Relaxed structures from a DFT study of these cases:
- a 2-atom Bi cluster on bare β-Mo2N(001)
- a single Bi adatom on bare β-Mo2N(001)
- a 3-atom Bi cluster on bare β-Mo2N(001)
- a 4-atom Bi cluster on bare β-Mo2N(001)
- a 5-atom Bi cluster on bare β-Mo2N(001)
- a 6-atom Bi cluster on bare β-Mo2N(001)

They can include metastable forms and reference structures, such as a clean host or a free molecule. Learned potentials proposed many of the starting structures, and made any amorphous part.

A slab (Bi6Mo64N32), relaxed in RPBE with the first 48 atoms held:
102
Lattice="12.0144 0 0 0 12.0144 0 0 0 24.9" pbc="T T F"
Mo 3.004 0 2
Mo 9.011 0 2
Mo 0 3.004 2
Mo 6.007 3.004 2
Mo 3.004 6.007 2
Mo 9.011 6.007 2
Mo 0 9.011 2
Mo 6.007 9.011 2
N 4.505 1.502 2.11
N 10.513 1.502 2.11
N 1.502 4.505 2.11
N 7.509 4.505 2.11
N 4.505 7.509 2.11
N 10.513 7.509 2.11
N 1.502 10.513 2.11
N 7.509 10.513 2.11
Mo 0 0 2.221
Mo 6.007 0 2.221
Mo 3.004 3.004 2.221
Mo 9.011 3.004 2.221
Mo 0 6.007 2.221
Mo 6.007 6.007 2.221
Mo 3.004 9.011 2.221
Mo 9.011 9.011 2.221
Mo 1.502 1.502 3.975
Mo 7.509 1.502 3.975
Mo 4.505 4.505 3.975
Mo 10.513 4.505 3.975
Mo 1.502 7.509 3.975
Mo 7.509 7.509 3.975
Mo 4.505 10.513 3.975
Mo 10.513 10.513 3.975
N 3.004 0 4.085
N 9.011 0 4.085
N 0 3.004 4.085
N 6.007 3.004 4.085
N 3.004 6.007 4.085
N 9.011 6.007 4.085
N 0 9.011 4.085
N 6.007 9.011 4.085
Mo 4.505 1.502 4.196
Mo 10.513 1.502 4.196
Mo 1.502 4.505 4.196
Mo 7.509 4.505 4.196
Mo 4.505 7.509 4.196
Mo 10.513 7.509 4.196
Mo 1.502 10.513 4.196
Mo 7.509 10.513 4.196
N 1.508 1.499 6.104
N 7.515 1.508 6.121
N 4.509 4.5 6.104
N 10.516 4.508 6.117
Mo 0 6.007 6.117
N 1.499 7.506 6.117
N 7.507 7.515 6.104
N 4.499 10.506 6.121
N 10.508 10.516 6.104
Mo 0 0 6.234
Mo 6.007 0 6.226
Mo 3.009 2.999 6.233
Mo 6.007 6.007 6.234
Mo 9.006 9.017 6.233
Mo 3.017 0.013 6.338
Mo 5.994 2.99 6.338
Mo 9.033 3.025 6.258
Mo 11.98 2.953 6.306
Mo 3.054 6.042 6.306
Mo 8.96 5.973 6.305
Mo 2.982 8.989 6.258
Mo 6.02 9.024 6.338
Mo 0.035 9.061 6.306
Mo 8.998 12.001 6.339
Mo 4.532 1.476 8.049
Mo 7.483 10.539 8.049
Mo 7.482 1.475 8.121
Mo 10.57 1.549 8.121
Mo 1.479 1.563 8.147
Mo 4.442 4.529 8.147
Mo 7.556 4.563 8.121
Mo 4.46 7.454 8.121
Mo 7.571 7.486 8.147
Mo 10.531 7.488 8.15
Mo 10.536 10.449 8.148
Mo 1.446 10.467 8.121
Mo 4.532 10.541 8.121
Mo 10.42 4.413 8.19
Mo 1.481 4.523 8.15
N 0 6.007 8.166
Mo 1.594 7.601 8.191
N 0 0 8.38
N 3.083 2.924 8.388
N 8.93 2.923 8.426
N 6.008 6.006 8.38
N 3.084 9.091 8.428
N 8.931 9.09 8.388
N 6.007 0 8.51
Bi 0.028 3.064 10.319
Bi 2.941 5.976 10.319
Bi 9.072 6.036 10.32
Bi 11.983 8.946 10.319
Bi 10.998 4.987 12.665
Bi 1.036 7.038 12.668
